First-principles data

With r2SCAN+SOC, we obtain for a neutral Te-on-Sn antisite defect (TeSn) (site 1 of 3) in AuSn3Te4 (space group R3m) (32-site supercell, all Δμ = 0 relative to the elemental phases) (remark: doubtful: it includes the strain energy of another functional's geometry) an E_f of 1.1 eV.

Calculations on a neutral Fe vacancy (8-fold site) in FeCoAl (space group P3m1) (36-atom cell, from the pure elements) with DFT-PBEsol yield an E_f of 2.8 eV.

Calculations on a neutral Al vacancy (VAl) (site 2 of 3) in YGaAl6N8 (space group P-42m) (32-site supercell, all Δμ = 0 relative to the elemental phases) with DFT-PBEsol yield an E_f of 8.5 eV.

With MACE-MPA-0 (machine-learned potential), we obtain for a neutral Fe vacancy (VFe) (6-fold site) in Ce4Fe3B6 (space group R-3m) (52-site supercell, all Δμ = 0 relative to the elemental phases) an E_f of 2.3 eV.

With r2SCAN+SOC, we obtain for a neutral Ta vacancy (VTa) in TaNb2WC3 (space group R3m) (28-site supercell, all Δμ = 0 relative to the elemental phases) (remark: doubtful: it includes the strain energy of another functional's geometry) an E_f of 4.0 eV.

Calculations on a neutral vanadium vacancy (Vac_V) (14-fold site) in Ti4V9 (space group R-3m) (Ti-rich case, periodic cell with 52 atoms) with DFT-PBEsol yield an E_f of 2.4 eV.

With DFT (LDA), we obtain for a neutral Te-on-Se antisite defect (TeSe) (next to 4 Zn) in Hg2Zn5Se2Te5 (space group P1) (28-site supercell, all Δμ = 0 relative to the elemental phases) (remark: doubtful: it includes the strain energy of another functional's geometry) an E_f of 0.4 eV.

With DFT (LDA), we obtain for a neutral C interstitial (C_i) in ScTi2InC (space group P4/mmm) (30-site supercell, all Δμ = 0 relative to the elemental phases) (remark: doubtful: it includes the strain energy of another functional's geometry) an E_f of -0.7 eV.

Calculations on a neutral N vacancy (VN) (site 1 of 8) in ordered In0.25Ga0.25Al0.5N (space group Pm) (32-site supercell, all Δμ = 0 relative to the elemental phases) with MACE-MPA-0 (machine-learned potential) yield an E_f of 3.9 eV.

Calculations on a neutral Rh vacancy (VRh) (site 3 of 3) in Sr3Rh8B6 (space group Fmmm) (34-site supercell, all Δμ = 0 relative to the elemental phases) with PET-OMat-S (machine-learned potential) yield an E_f of 2.7 eV.

With DFT-r2SCAN, we obtain for a neutral Cd vacancy (next to 4 S) in Cd2Zn3S3Se2 (space group Imm2) (30-atom cell, from the pure elements) an E_f of 4.3 eV.

Calculations on a neutral interstitial H atom (H_i) in Hf6TiN7 (space group R-3) (28-site supercell, all Δμ = 0 relative to the elemental phases) with DFT (LDA) (remark: doubtful: it includes the strain energy of another functional's geometry) yield an E_f of 1.2 eV.

With BLYP, we obtain for a neutral Ni-on-Zn antisite defect (NiZn) in Ni2ZnAl2 (space group P4/mbm) (30-site supercell, all Δμ = 0 relative to the elemental phases) (remark: doubtful: it includes the strain energy of another functional's geometry) an E_f of -0.5 eV.

With DFT-HSE06, we obtain for a neutral Co vacancy (VCo) in Ir2CoPt (space group R3m) (36-site supercell, all Δμ = 0 relative to the elemental phases) (remark: doubtful: it includes the strain energy of another functional's geometry) an E_f of 2.1 eV.

With DFT-r2SCAN, we obtain for a neutral La vacancy (VLa) in LaLuCu2O2Se2 (space group P4mm) (32-site supercell, all Δμ = 0 relative to the elemental phases) (remark: doubtful) an E_f of 8.7 eV.

With DFT (LDA), we obtain for a neutral Ti vacancy (VTi) in TiFeNiAl (space group F-43m) (32-site supercell, all Δμ = 0 relative to the elemental phases) (remark: doubtful: it includes the strain energy of another functional's geometry) an E_f of 4.2 eV.

Calculations on a neutral Te-on-Ge antisite in AgCuHgGeTe4 (space group I-4) (32-atom cell, from the pure elements) with PBEsol+D3(BJ) (remark: doubtful: it includes the strain energy of another functional's geometry) yield an E_f of 1.3 eV.

With DFT-r2SCAN, we obtain for a neutral Cu-on-Au antisite (next to 1 Cu, 1 Ni and 6 Sn) in Ni2Au3CuSn6 (space group P-3m1) (36-atom cell, from the pure elements) an E_f of 0.5 eV.

With DFT-PBEsol, we obtain for a neutral Al-on-Ag antisite defect (AlAg) in CoAgAl2 (space group Fm-3m) (32-site supercell, all Δμ = 0 relative to the elemental phases) an E_f of 0.0 eV.

Calculations on a neutral interstitial Cu atom (Cu_i) in SrSnP2O8 (space group P-3) (36-site supercell, all Δμ = 0 relative to the elemental phases) with optB86b-vdW (remark: doubtful: it includes the strain energy of another functional's geometry) yield an E_f of 3.0 eV.

Calculations on a neutral Mg-on-Ga antisite defect (MgGa) in MgPdGa (space group P-6m2) (36-site supercell, all Δμ = 0 relative to the elemental phases) with DFT-HSE06 (remark: doubtful: it includes the strain energy of another functional's geometry) yield an E_f of 0.3 eV.

With DFT-PBEsol, we obtain for a neutral Mo vacancy (VMo) (next to 4 S and 2 Te) in ordered MoS0.75Se0.5Te0.75 (space group Pm) (24-site supercell, all Δμ = 0 relative to the elemental phases) (remark: doubtful: it includes the strain energy of another functional's geometry) an E_f of 4.8 eV.

Calculations on a neutral Y vacancy (VY) (next to 1 As, 2 P and 3 Se) in Y4AsPSe2 (space group P2/m) (32-site supercell, all Δμ = 0 relative to the elemental phases) with DFT-HSE06 (remark: doubtful: it includes the strain energy of another functional's geometry) yield an E_f of 2.8 eV.

Calculations on a neutral Sc vacancy (VSc) (site 1 of 3) in Sc7P3 (space group P63mc) (Sc-rich case, periodic cell with 40 atoms) with DFT-PBEsol yield an E_f of 2.6 eV.